* reaction of HF with Si(NH$_{2}$)$_{3}$(NHSiH$_{3}$) in water to give NH$_{3}$ and SiF(NH$_{2}$)$_{2}$(NHSiH$_{3}$), undissociated solutes at 1 mol L⁻¹ in pure water, no explicit solvent molecules: PBE0-D3(BJ)/SMD//B3LYP-D4 (remark: checked against only a few measurements; the continuum hydrates HF too weakly) change in Gibbs energy on reaction at 25 °C -90.0 kJ mol⁻¹
* amorphous oxide with a metal composition of In:Ga:Zn = 1:1:2, Zn atom (neighbours O at 1.85, 1.86 and 2.02 Å; nearest metal In at 3.05 Å; 2.39 Å from the defect) at an O vacancy (charge +1; the missing O was bonded to 1 In, 1 Ga and 2 Zn; nearest metals In at 1.8 Å, Zn at 2.4 Å, Zn at 2.4 Å, Ga at 2.7 Å and Zn at 3.4 Å): HSE06 on r2SCAN geometries (remark: not checked against measurements; a learned potential made the glass; the isotropic part lacks core polarization; this form is never the stable one in HSE06) isotropic ⁶⁷Zn hyperfine coupling constant -2.3 MHz, ⁶⁷Zn hyperfine principal value (smallest in magnitude) -3.4 MHz, principal ⁶⁷Zn hyperfine coupling constant of intermediate magnitude 5.7 MHz, largest-magnitude principal value of the ⁶⁷Zn hyperfine tensor -9.1 MHz
* Cu(111) (clean) vs. a-HfO$_{2}$ (6.7 OH nm⁻²), initial uptake of methoxo(methyl)bis(methylcyclopentadienyl)hafnium after the inhibitor acetylacetone (enol) (100 Pa; a layer with a one-molecule gap in each cell wherever it stays), gas-phase precursor at a pressure of 10 Pa: transition-state theory on rev-vdW-DF2//r2SCAN+rVV10 (no better than guessing on published processes) (remark: this method missed its lab check on sticking probabilities; first steps on ideal surfaces, not a film's selectivity; one patch of a glass that a learned potential made; the limits are for a further step that takes 1 s or no time; this approach missed its lab check on selectivity; uptake on Cu(111) is rough; uptake on HfO2 is rough) lower limit of log10 of the uptake-rate ratio Cu(111)/HfO$_{2}$ at 150 °C 11.4, lower limit of log10 of the uptake-rate ratio Cu(111)/HfO$_{2}$ at 250 °C 9.5, maximum log10 ratio of uptake rates, Cu(111) over HfO$_{2}$, at 150 °C (upper bound) 19.6, maximum log10 ratio of uptake rates, Cu(111) over HfO$_{2}$, at 250 °C (upper bound) 16.1
* dissociative electron attachment to gas-phase OsOF$_{2}$ yielding O⁻ and OsF$_{2}$: ωB97M-V//ωB97X-D3(BJ) (remark: not checked against measurements) thermodynamic threshold energy at 0 K 3.97 eV
* AlAs, Mo interstitial, growth conditions chosen to minimise the dopant's formation energy, Mo chemical potential -0.12 eV referenced to the element: r2SCAN with HSE06 band edges (remark: a lower state may be missing; not checked against measurements) formation energy at the VBM for charge state +2 1.59 eV, formation energy at the VBM for charge state +1 2.08 eV, formation energy at the VBM for charge state 0 3.11 eV, formation energy ΔE$_{f}$ with the Fermi level at the center of the bandgap 3.11 eV
* SF$_{4}$ on an amorphous Al$_{2}$O$_{3}$ film surface with [OH] = 7.2 nm⁻², not dissociated, surface concentration 0.90E14 cm-2: r2SCAN+rVV10 (remark: partly dissociated, with a bond stretched by over 18%; one small patch, and a learned potential made the glass; the surface is metastable, as it has a lower form; at best metastable, as a reacted form is lower in r2SCAN+rVV10) adsorbate net charge from Bader analysis -0.09 e, vacuum level shift upon adsorption -0.51 eV
* dissociative electron attachment to gas-phase AlH$_{3}$(py) yielding H⁻ and AlH$_{2}$(py), py: pyridine: PBE0-D3(BJ)//ωB97X-D3(BJ) (remark: not checked against measurements) thermodynamic threshold energy at 0 K 2.60 eV
* exchange reaction MoO$_{2}$Br$_{2}$(g) + Al(C$_{2}$H$_{5}$)$_{3}$(g) → MoO$_{2}$(C$_{2}$H$_{5}$)Br(g) + Al(C$_{2}$H$_{5}$)$_{2}$Br(g): ωB97M-V//ωB97X-D3(BJ) (remark: not checked against measurements) enthalpy of reaction at 298 K -64.9 kJ mol⁻¹, ΔG$_{rxn}$ (100 °C, 1 bar) -69.4 kJ mol⁻¹, ΔG$_{rxn}$ (200 °C, 1 bar) -70.8 kJ mol⁻¹, ΔG$_{rxn}$ (300 °C, 1 bar) -72.3 kJ mol⁻¹, ΔG$_{rxn}$ (400 °C, 1 bar) -73.8 kJ mol⁻¹
* ionizing collision of an electron with a free OsO$_{3}$ molecule producing OsO$_{2}$ + O⁺ + 2e: r2SCAN-D4//ωB97X-D3(BJ) (remark: not checked against measurements) thermodynamic threshold energy at 0 K 20.07 eV
* monolayer MoS2, with one top S in 16 missing, etch step Cl2(g) → Cl (held as an anion, near the surface but with no covalent bond to it) + Cl (on 3 Mo) (Cl2 breaking its Cl-Cl bond), cell area 1.40 nm²: rev-vdW-DF2//r2SCAN+rVV10 (remark: not checked against measurements) ΔE (separated reactants → product) -2.42 eV
* zinc-blende InP (space group F-43m), Sc on In's site: HSE06 only thermodynamically stable charge state 0.00 e
* wurtzite ZnO doped with 4.17% Sr on the cation sites, stress-free, Zn$_{46}$Sr$_{2}$O$_{48}$ SQS supercell, one configuration: HSE06 (remark: not checked against measurements) thickness coupling coefficient kt² 7.9 %
* gas-phase dissociative electron attachment e⁻ + (SiMe2OMe)2O → CH3Si(O)(CH3)OCH3⁻ + SiMe2(OMe), parent molecule: 1,3-dimethoxytetramethyldisiloxane: ωB97M-V//ωB97X-D3(BJ) (remark: not checked against measurements) thermodynamic threshold energy at 0 K 3.03 eV
* aqueous conversion of [Ni(C2H8N2)2(H2O)2]²⁺ (octahedral, triplet, ligand bound by 4 amine N) to [Ni(C2H8N2)2]²⁺ (square planar, singlet, ligand bound by 4 amine N), balanced by liquid water; ligand, in any protonation state: ethylenediamine: ωB97M-V/SMD//B3LYP-D4 with no outer waters (remark: not checked against measurements) ΔG° at 25 °C 38.7 kJ mol⁻¹
* MgO, vacancy-F pair (V$_\text{O}$–F$_\text{O}$), in the q = +1 charge state: r2SCAN (remark: leaves out electrons in basins with no nucleus) mean Bader charge on 2 Mg atoms at 1.6 Å from the defect centre 1.62 e, mean Bader charge on 2 O atoms at 2.6 Å from the defect centre -1.68 e, mean Bader charge on 4 Mg atoms at 2.6 Å from the defect centre 1.65 e, mean Bader charge on 4 Mg atoms at 3.4 Å from the defect centre 1.65 e, mean Bader charge on 4 O atoms at 3.9 Å from the defect centre -1.66 e, net atomic charge from Bader analysis for one O atom 4.4 Å from the center of the defect -1.66 e
* amorphous SiO$_{2}$ surface with 4.1 OH groups per nm², band of the symmetric C-H stretch of CH3 bonded to Si (2 modes per cell) at the reacting site after the step O-H* + SiMe3(NMe2) → O-SiMe2(NMe2)* + CH4, 1.5 nm² surface cell: r2SCAN+rVV10 (remark: such values missed their lab check in r2SCAN+rVV10; one small patch, and a learned potential made the glass; noisy force constants; the product may have lower forms) intensity-weighted band center in the harmonic approximation 3020 cm^-1, anharmonic frequency (Morse estimate) 2892 cm^-1, harmonic frequency with H replaced by D 2171 cm^-1
* Pca2_1 ZrO$_{2}$ (001) slab in vacuum (3 cation layers), polar axis along c, 2 H$_{2}$O adsorbed on each surface and 1 H⁺ transferred from the positive to the negative surface per 27 Å² cell: r2SCAN+rVV10 (remark: not checked against measurements) cation interlayer distance d_1,2, counted from the positive polar face 2.545 Å, cation interlayer distance d_2,3, counted from the positive polar face 2.523 Å
* Ni(111) surface with an adatom, reaction Ni(hfac)2* → Ni(hfac)2(g) at the added Ni atom (originally bonded to 3 Ni), 1.30 nm² supercell: rev-vdW-DF2//r2SCAN+rVV10 (remark: not checked against measurements; a structure isn't fully relaxed; another spin state is close in energy; crowded by its periodic images) desorption energy (E$_{des}$) of the etch product 2.31 eV
* TiN(001)/amorphous Al$_{2}$O$_{3}$/TiN(001) with an excess of 5.2 O atoms nm⁻², O atom (bonded to 1 H at 1.00 Å and 3 Al at 1.91 to 2.09 Å; bonded to the added H; 3.5 Å into the amorphous Al2O3 from the electrode's outer plane) at interstitial H (2.5 Å into the amorphous Al2O3 from the electrode's outer plane) in a stack: r2SCAN ΔSCF (remark: atoms' shifts narrowly missed their lab check; one small model of the interface; the stack has a lower, rebuilt form; the oxide's binding energies are probably too high) O 1s binding energy relative to the Fermi level, calibrated to one measured line 531.88 eV
* NH$_{3}$-covered Al/Ir-terminated IrAl(110), supercell area of 1.02 nm²: RPBE//rev-vdW-DF2 (remark: not checked against measurements; at best metastable in rev-vdW-DF2) average adsorption energy per adsorbate at a coverage of 7.8 nm⁻² (negative if bound) 0.14 eV
* tetragonal (P4mm) PbTiO$_{3}$(001) sandwiched between SrO-terminated SrRuO$_{3}$(001) electrodes under short-circuit conditions, 17 cation planes thick, ending in TiO2, cubic perovskite SrRuO3 strained to fit the film, abrupt single-domain model, with Al in place of all the outermost cations at its top interface, polarized toward the top interface: r2SCAN+rVV10 (remark: not checked against measurements) mid-film strain along the film normal, referenced to bulk with identical in-plane lattice constants -1.6 %, mean bulk cation–anion polar displacement along the out-of-plane direction 0.41 Å
* m-Hf$_{0.5}$Zr$_{0.5}$O$_{2}$ (001) slab in vacuum (P21/c, 6 cation layers), 1 HF adsorbed on each side of the slab per 27 Å² cell, alternating Hf and Zr cation planes: r2SCAN on r2SCAN+rVV10 geometries (remark: not checked against measurements) surface energy σ (mean of both faces, relative to the crystal and free HF at 0 K) 0.14 J/m², energy with respect to the bulk monoclinic (P21/c) phase and isolated HF at 0 K 38.4 meV per cation, energy of the parent bulk crystal relative to the bulk monoclinic (P21/c) phase 0.3 meV per cation, binding energy per adsorbed HF relative to the pristine film (negative for favorable binding) -2.544 eV
* bare TiN(100) versus amorphous SiO2 with 4.1 OH per nm², initial uptake of RuO4 after the inhibitor thiophene (100 Pa; a full layer wherever it stays), precursor at 10 Pa: transition-state theory on rev-vdW-DF2//r2SCAN+rVV10 (no better than guessing on published processes) (remark: this method missed its lab check on sticking probabilities; first steps on ideal surfaces, not a film's selectivity; one patch of a glass that a learned potential made; the limits are for a further step that takes 1 s or no time; the slab has a lower form; this approach missed its lab check on selectivity) lower limit of lg(r_TiN(100)/r_SiO$_{2}$) at 150 °C 12.2, lower limit of lg(r_TiN(100)/r_SiO$_{2}$) at 250 °C 10.7, lower limit of lg(r_TiN(100)/r_SiO$_{2}$) at 350 °C 9.6, upper limit of the base-10 logarithm of the uptake rate on TiN(100) relative to SiO$_{2}$ at 150 °C 24.7, upper limit of the base-10 logarithm of the uptake rate on TiN(100) relative to SiO$_{2}$ at 250 °C 23.1, upper limit of the base-10 logarithm of the uptake rate on TiN(100) relative to SiO$_{2}$ at 350 °C 21.9
* amorphous ZrO2 between TiN(001) electrodes with 5.2 more O per nm², O atom (bonded to 4 Zr at 2.06 to 2.53 Å; 4.1 Å into the amorphous ZrO2 from the electrode's outer plane) in a stack: LAK ΔSCF on r2SCAN geometries (remark: atoms' shifts narrowly missed their lab check; one small model of the interface; the oxide's binding energies are probably too high) O 1s binding energy relative to the Fermi level, calibrated to one measured line 530.16 eV
* wurtzite Ga$_{0.75}$Sc$_{0.25}$N doped with 16.7% Y on the cation sites, stress-free, Ga$_{28}$Sc$_{12}$Y$_{8}$N$_{48}$ SQS supercell, one configuration: HSE06 on r2SCAN+rVV10 geometries (remark: this method missed its lab check) computed band gap (counting any defect levels) 3.37 eV
* amorphous In-Zn oxide (In:Zn = 5:1), O atom (neighbours Zn at 1.99 Å (which has 4 O), In at 2.04 Å (4 O), In at 2.19 Å (6 O), In at 2.35 Å (6 O); 3.23 Å from the defect) at an O vacancy holding one H (charge +1; as H on metal; the missing O was bonded to 3 In and 1 Zn; nearest metals In at 2.0 Å, Zn at 2.5 Å, In at 2.6 Å, In at 2.8 Å and In at 3.0 Å): r2SCAN (remark: not checked against measurements; a learned potential made the glass; without the cell's charged background, about 0.2 eV higher per unit of positive charge; with the core hole its sign may differ) O 1s BE shift (initial state only) vs. mean O BE of the defect-free film 0.72 eV, O 1s BE shift (initial state only, same atom, defective minus pristine) 0.58 eV
* perovskite-phase SrSnO$_{3}$, coherent (001) layer, biaxial misfit strain u$_{m}$ = 0%, single Pnma domain, pseudo-cubic axes ordered a ≤ b, strain-clamped response at 0 K: LDA (remark: not checked against measurements) out-of-plane dielectric constant between fields of ±1 MV/cm 15.6, out-of-plane polarization change ΔP$_{⊥}$ under an applied field of 1 MV/cm 1.30 μC/cm2, out-of-plane W$_{st}$ at 1 MV/cm 0.65 J/cm³
* amorphous In-Zn oxide (In:Zn = 1:5), O atom (of a hydroxyl; neighbours Zn at 1.99 Å (which has 4 O), Zn at 2.00 Å (4 O), Zn at 2.08 Å (4 O); H at 0.977 Å; 0.98 Å from the defect) at interstitial H (charge +1; as a hydroxyl; nearest metals Zn at 2.5 Å, Zn at 2.5 Å, Zn at 2.5 Å, Zn at 2.6 Å and Zn at 2.7 Å): r2SCAN (remark: such values missed their lab check; a learned potential made the glass) ¹⁷O quadrupole coupling C_Q (eQV_zz/h) -5.61 MHz, asymmetry parameter η of the electric field gradient tensor 0.24
* the gas-phase reaction InCl3(NH3) → InCl3 + NH3: a collision-limit estimate on CCSD(T)//PBE0-D3(BJ) (remark: not checked against measurements) log10 of an upper bound on the high-pressure rate constant in s⁻¹ at 200 °C 3.8, log10 of an upper bound on the high-pressure rate constant in s⁻¹ at 300 °C 6.1, log10 of an upper bound on the high-pressure rate constant in s⁻¹ at 400 °C 7.7
* amorphous gallium-zinc oxide (1:1 Ga:Zn), Zn atom (bonded to 4 O; 3.31 Å from the defect) at interstitial H (charge -1; as H on metal; nearest metals Zn at 1.7 Å, Zn at 1.8 Å, Ga at 2.5 Å, Zn at 3.1 Å and Ga at 3.3 Å): HSE06 on r2SCAN geometries (remark: such values missed their lab check; a learned potential made the glass; usually not the lowest form at this charge) ⁶⁷Zn NQCC (C_Q) -26.2 MHz
* zinc- and niobium-codoped wurtzite GaN, with 25% and 12.5% of cation sites occupied, respectively, stress-free, Ga$_{30}$Zn$_{12}$Nb$_{6}$N$_{48}$ SQS supercell, one configuration: LDA (remark: the same calculation in HSE06 missed its lab check) computed band gap (counting any defect levels) 0.80 eV
* OH-terminated amorphous HfO$_{2}$ (6.7 OH nm⁻²), (cyclopentadienyl)tris(dimethylamido)hafnium adsorbed on a full inhibitor layer of trimethoxy(propyl)silane (bound by Si(nPr)(OMe)3 + H* → SiC5H13O2* + CH4O; 2.5 per nm²), surface cell area 1.19 nm²: r2SCAN+rVV10 (remark: not checked against measurements; one patch of a glass that a learned potential made) molecular ΔE$_{ads}$ (negative for binding) -0.72 eV